Calculated properties

With PBEsol, we obtain for lanthanum replacing calcium in CaCuF5 in P-1 (sublattice concentration 1/4) (remark: not the ground state) an average of the 7 shortest interatomic distances from the doping site of 2.356 Å.
With r²SCAN, we obtain for hafnium replacing bismuth (site 2 of 2) in beta-bismuth tantalate (sublattice concentration 1/4) an average of the 7 shortest interatomic distances from the doping site of 2.194 Å and a relative change in mean atomic volume of -3.190 %.
Calculations on arsenic replacing bismuth in Bi2Se3O10 in C2/c (sublattice concentration 1/4) with HSE06 (remark: doubtful: the result may have an error that comes from the set-up or the analysis) yield an average of the 7 shortest interatomic distances from the doping site of 2.482 Å.
With r²SCAN, we obtain for silver replacing yttrium in Y2C3N6 in C2/m (sublattice concentration 1/6) (remark: doubtful: the result may have an error that comes from the set-up or the analysis) an average of the 7 shortest interatomic distances from the doping site of 2.516 Å.
Calculations on lead replacing bismuth (7-fold site) in La3HfBi5 in P63/mcm (with 5% lead) with r²SCAN (remark: doubtful: differences from other cells or methods may come from unequal k-meshes, smearings or other settings) yield an average of the 7 shortest interatomic distances from the doping site of 3.322 Å.
Calculations on titanium replacing yttrium in Y6MoO12 in R-3 (sublattice concentration 1/12) with HSE06 (remark: doubtful: a label or description may not fit the structure that was computed) yield an average of the 7 shortest interatomic distances from the doping site of 2.271 Å.
With HSE06, we obtain for tungsten replacing yttrium in y-yttrium disilicate (sublattice concentration 1/8) (remark: doubtful: a label or description may not fit the structure that was computed) an average of the 7 shortest interatomic distances from the doping site of 2.296 Å.
With r²SCAN, we obtain for Cd substituting for Au in CaAuBi in Cmc21 (1 in 8) an average of the 7 shortest interatomic distances from the doping site of 3.112 Å.
With HSE06, we obtain for Pt substituting for Zr in ZrO2 in Pca21 (1 in 16) an average of the 7 shortest interatomic distances from the doping site of 2.166 Å and a relative change in mean atomic volume of 1.232 %.
Calculations on chlorine replacing oxygen in BaSc2O4 in I41/amd (sublattice concentration 1/16) with HSE06 yield an average of the 7 shortest interatomic distances from the doping site of 2.894 Å and a relative change in mean atomic volume of 4.822 %.